Calculated properties

| compound | case | method | remark | band position with Morse anharmonic correction [cm-1] |
|---|---|---|---|---|
| β-Si3N4(0001) with 6.0 NH2 and 6.0 NH per nm² | band of the N-H stretch of weakly hydrogen-bonded NH bonded to two Si (one mode per cell) at the reacting site after the step N-HfCl3* + N2H4 → N-HfCl2(NHNH2)* + HCl (earlier: HfCl4 binds at N-H and loses Cl as HCl), 1.5 nm² cell | r²SCAN+rVV10 | such values missed their lab check in r2SCAN+rVV10; the product may have lower forms; rough for a hydrogen-bonded group | 3263 |
| aminated monoclinic HfO2(001) with 3.8 bridging NH2 and 3.8 bridging OH per square nanometre | band of the O-H stretch of hydrogen-bonded OH bonded to two Hf (one mode per cell) at the reacting site before the step N-H* + SiMe3(NMe2) → N-SiMe3* + HNMe2, 1.1 nm² surface cell | r²SCAN+rVV10 | such values missed their lab check in r2SCAN+rVV10; rough for a hydrogen-bonded group | 2759 |